Computed values

* clean (001)-oriented monoclinic HfO2 surface, surface Hf atom (bonded to 4 O, and to 2 F of the adsorbate; 0.8 Å below the adsorbate-free surface's top heavy atom) beside intact adsorbed SiF4, at a coverage of 0.95/nm²: r²SCAN ΔSCF on r²SCAN+rVV10 geometries (remark: its lab check passed, but had no case like this; the surface is metastable, as it has a lower form; at best metastable, as a reacted form is lower; a bond of the surface opens; less sure for a transition metal in a compound) ΔEB(Hf 4f7/2) relative to the substrate line 0.43 eV, initial-state component of the Hf 4f7/2 binding energy shift with respect to the substrate line 0.11 eV, final-state component of the Hf 4f7/2 CLS (referenced to the substrate line) 0.32 eV